With r2SCAN, we obtain for an IrSbSm(100) slab (Pnma) (terminated by Sm over Sb) a workfunction of 2.44 eV.
Calculations on the (100) surface plane of platinum dinitride (PtN₂) (Pa-3) (terminated by N over Pt) with r2SCAN yield a workfunction of 4.77 eV.
With r2SCAN, we obtain for a BiTiZr(110) slab (I4/mmm) (terminated by ZrBi over Ti) a workfunction of 3.67 eV.
Calculations on a Bi₃Rh(100) slab (Pnma) (terminated by Bi over Bi, RhBi and Bi) with r²SCAN+rVV10 yield a workfunction of 4.04 eV.
Calculations on the (100) surface of La2MgPd2 (P4/mbm) (ending in Pd over La) with r2SCAN yield a workfunction of 3.07 eV.
Calculations on an Al₃CuY₈(0001) slab (P6₃mc) (terminated by a half-occupied layer of Y over 3 Y and 3 Al) with r2SCAN yield a workfunction of 2.98 eV.
With r2SCAN, we obtain for an Al₃Ca₈(010) slab (P-1) (terminated by a half-occupied layer of Ca over Al and 2 Ca) a workfunction of 3.01 eV.
Calculations on an OSc₂Y₂(110) slab (P4/mmm) (terminated by 2 Y over Sc₂O) with r2SCAN yield a workfunction of 2.97 eV.
Calculations on the (010) surface of La4Pd3Si (Pmm2) (ending in La2PdSi over La2Pd2) with r2SCAN yield a workfunction of 2.94 eV.
With r2SCAN, we obtain for the (001) surface of C49 TiSi2 (Cmcm) (ending in TiSi2 over TiSi2) a workfunction of 4.49 eV. In experiments on TiSi2 (Fddd), the work function is 3.95 eV.
With r2SCAN, we obtain for a BCo₃Sn(111) slab (Pm-3m) (terminated by Co₃Sn over B) a workfunction of 4.37 eV.
Calculations on a tetragonal Heusler FeRh₂Sn(101) slab (terminated by Rh over Fe) with r2SCAN yield a workfunction of 4.40 eV.
Calculations on the (011) surface of WMn2B4 (Immm) (ending in B over B and Mn) with r2SCAN yield a workfunction of 4.86 eV.
With r2SCAN, we obtain for a Si₃Sr₅(101) slab (I4/mcm) (terminated by a half-occupied layer of Sr over Sr and Si) a workfunction of 2.54 eV.
With r2SCAN, we obtain for a CoSi₃Y₃(010) slab (C2/m) (terminated by CoSi3Y3 over CoSi3Y3) a workfunction of 3.65 eV.
Calculations on a BRh₆Sn₄(10-11) slab (P6₃/mmc) (terminated by B over Rh) with r2SCAN yield a workfunction of 4.49 eV.
With r2SCAN, we obtain for the (001) surface of Ti5NbSb2 (P-4m2) (ending in Sb over 2 Ti) a workfunction of 3.77 eV.
Calculations on a Ni₂Si₃(0001) slab (P6₃/mmc) (terminated by Si over Ni) with r2SCAN yield a workfunction of 4.47 eV.
With r2SCAN, we obtain for the (10-11) surface of Ti6AlSi (P-6m2) (ending in TiAl over TiSi) a workfunction of 3.93 eV.
With r2SCAN, we obtain for a BiCoLa₄Sn(110) slab (Cmcm) (terminated by Co over Bi) a workfunction of 3.49 eV.
Calculations on a Ni₂Sn₂Sr(001) slab (P4/nmm) (terminated by Ni over 2 Sn) with r2SCAN yield a workfunction of 4.52 eV.
Calculations on the (100) surface of Cu7Ag (P4/mmm) (ending in half a plane of Cu over Cu3Ag) with r2SCAN yield a workfunction of 4.42 eV.
Calculations on a CoH₅Zr₂(211) slab (P4/ncc) (terminated by H over H and H) with r2SCAN yield a workfunction of 3.68 eV.
With r2SCAN, we obtain for a Co₂Sn₃Te₃(11-20) slab (R-3) (terminated by a half-occupied layer of Te over 2 Sn) a workfunction of 4.68 eV.